Zr2PtNiGe2 in R3m | GW (G0W0@r2SCAN) | calculated direct band gap: 1.591 eV
bismuth bromide (BiBr3) in C2/m, (001) plane strained biaxially by +1% | r2SCAN+rVV10 | calculated direct band gap: 3.015 eV
HfZr4S3Se7 in P3m1, +2% strain applied along the [11-20] axis | PBEsol0 | calculated direct band gap: 2.105 eV
rock-salt barium oxide | LC-ωPBE | calculated direct band gap: 8.495 eV; vs lab value: smallest direct gap 3.98 eV (NaCl type, single crystal, 2 K, direct gap at X point)
Cd4HgSeTe4 in I-4m2 | HISS | calculated direct band gap: 1.389 eV | directionally averaged hole effective mass (harmonic mean): 0.230 m0 | GH: 16.57 GPa | Young's modulus E in the Hill approximation: 44.32 GPa | elastic stiffness constant C11: 72.54 GPa | elastic stiffness constant C12: 25.83 GPa
HfSnO4 in I-4m2 | HSE06 hybrid DFT | calculated direct band gap: 5.244 eV
K2CaTiS4 in P2/m | GW (G0W0@HSE06) | calculated direct band gap: 2.063 eV
Sr2CdP2 in P3m1 | r2SCAN meta-GGA | calculated direct band gap: 0.587 eV